Se solute at the Σ9(221)[1-10] STGB in fcc Cu, replacing Cu at the most open boundary site, coverage of one solute atom per 0.77 nm² / DFT (r2SCAN) (remark: this method missed its lab check) / segregation energy from a substitutional site in bulk Cu (negative if bound): -0.48 eV